monoclinic Ba12GaSi3S20 (Pm) by r2SCAN+rVV10 => energy of formation -2.01 eV/atom
Y4C2F (Imma) by DFT-r2SCAN => energy of formation -1.20 eV/atom